Calculated properties

rev-vdW-DF2 run on Ni(CH2CHCH2)Cp adsorbed on Si-terminated NiSi2(111) precovered with 5.2 H per nm², in-plane cell area 1.15 nm² finished: d_min(Ni–Si), adsorbate Ni to surface Si = 2.31 angstrom, d_min(C–Si), adsorbate C to surface Si = 1.91 angstrom, longest Ni–C bond in the adsorbed species = 2.21 angstrom, longest C-C bond length in the adsorbate = 1.51 angstrom